First-principles data

GeO6Si2 [C222, no. 21], +1% biaxial strain in the (001) plane, other dimensions held
functional: HSE06@PBE
calculated smallest direct gap: 6.688 eV